Calculated properties

gas-phase protolysis transition state [PtF6···HN(CH3)2]‡ leading to Pt(N(CH3)2)F5 + HF, triplet pathway
functional: ωB97X-D3(BJ)
length of the forming H–F bond: 0.97 Å
Mayer bond index for the forming H-F bond: 0.84

ordered Hf0.5Zr0.5O2 (P-1, no. 2), point defect Pd_{i}, chemically ordered alloy
functional: DD-RSH-CAM
remark: a lower state may be missing; this method missed its lab check on levels
ZPL energy for hole capture by the +1 charge state: 3.58 eV
relaxation energy for hole capture in charge state +1: 1.45 eV
luminescence band maximum for radiative capture of a hole by the defect with charge +1: 2.13 eV
full width at half maximum of the emission band at 300 K for hole capture at charge +1: 0.78 eV

Ni2Si (Pnma, no. 62), diffusion of interstitial phosphorus, host Si pushed off its site and replaced by P in the relaxed initial state
functional: r²SCAN+rVV10 on rescaled r²SCAN geometries
remark: not checked against measurements; the lowest interstitial has a host atom off its site, which may take a high barrier to reach; in the undisturbed crystal it would dissolve less, bind to vacancies more strongly and perhaps move faster; the small cell strains the saddle, raising its energy; reaching this path from the most stable site may cost more
[010] migration barrier ΔE_mig without zero-point vibrational energy (ZPVE): 0.89 eV
ZPE-corrected migration barrier in the [010] direction (ZPE from r2SCAN): 0.87 eV

a single Cu adatom on two layers of pseudomorphic Ag on Pt(111)
functional: r²SCAN+rVV10
remark: this method missed its lab check on metal adatoms; the slab's magnetism may be an artefact; the added element's arrangement is assumed
adsorption energy referenced to the isolated gas-phase atom (negative if bound): -2.810 eV

gas-phase reaction AlMe2Et → AlHMe2 + C2H4
functional: transition-state theory on PBE0-D3(BJ)
remark: not checked against measurements; the saddle lies below the separated products
log10(k∞/s⁻¹) at 200 °C: -2.0
log10(k∞/s⁻¹) at 300 °C: 0.5
log10(k∞/s⁻¹) at 400 °C: 2.3

H atom adsorbed on the mixed Al/Ir-terminated IrAl(110) surface with 7.8 H/nm² preadsorbed, cell cross-section 1.02 nm^2
functional: RPBE//rev-vdW-DF2
remark: the same calculation in rev-vdW-DF2 missed its lab check on clean surfaces
ΔE_form, H2(g) reference: -0.41 eV
shift in adsorption energy vs. the clean surface (positive if weaker): 0.10 eV

amorphous InZnO_x (In/Zn = 1/5), O atom (bonded to 4 Zn; 2.76 Å from the defect) at an O vacancy holding one H (charge -1; as H on metal; the missing O was bonded to 2 In and 2 Zn; nearest metals Zn at 1.8 Å, Zn at 2.0 Å, In at 2.3 Å, In at 2.7 Å and Zn at 3.4 Å)
functional: LAK on r²SCAN geometries
remark: such values missed their lab check; a learned potential made the glass; it may ionize in a larger cell; metals trap two of the electrons, and in HSE06 such forms are almost never as stable as charge +1
¹⁷O quadrupolar coupling constant C_Q: 2.80 MHz

m-HfO2, W_{Hf}–Lu_{Hf} center, charge 0, spin 1/2, about C1 symmetry, nucleus: W with 7 O at 1.92 to 2.22 Å, part of the defect and with the most spin
functional: r²SCAN on HSE06 geometries
Voronoi atomic spin population ρ: 0.741 electrons

amorphous InGaO_x (In/Ga = 2/1), In atom (bonded to 6 O; to 5 O without the defect; 2.42 Å from the defect) at interstitial H (charge -1; as a hydroxyl; nearest metals In at 2.4 Å, In at 2.5 Å, In at 2.5 Å, In at 2.9 Å and Ga at 3.2 Å)
functional: LAK on r²SCAN geometries
remark: such values missed their lab check, which had only other elements; a learned potential made the glass; it may ionize in a larger cell; metals trap two of the electrons, and in HSE06 such forms are almost never as stable as charge +1; includes a lasting rearrangement of the glass
indium-115 quadrupolar coupling C_Q: 214 MHz

wurtzite OZn, S_{O}–Na_{Zn} center, charge 0, spin 1/2, about C3v symmetry, nucleus: S with 3 Zn at 2.28 Å and 1 Na at 2.60 Å, part of the defect and with the most spin
functional: PBEsol on HSE06 geometries
remark: this charge is never the stable one; not a gapped ground state in this method
e²Qq/h of ³³S: -7.82 MHz
Voronoi atomic spin population ρ: 0.299 electrons

In replacing Al near the interface of an amorphous Al2O3 layer on amorphous In3GaZn2O8, site in the amorphous In3GaZn2O8 film, 0.4 Å off interface 1, CN = 5 (O)
functional: HSE06 hybrid DFT
remark: one site in one model; shallow levels aren't counted
lowest-formation-energy charge state across the whole amorphous In3GaZn2O8 band gap: 0.00 e

hexagonal GaN, Ge_{Ga}–Cd_{Ga} center, charge +1, spin 1/2, about C1 symmetry, nucleus: N with 3 Ga at 1.90 to 1.93 Å and 1 Cd at 2.13 Å, 3.54 Å from the atom with the most spin
functional: r²SCAN on HSE06 geometries
¹⁴N quadrupole coupling constant e²qQ/h: 0.66 MHz
Voronoi atomic spin population ρ: 0.070 electrons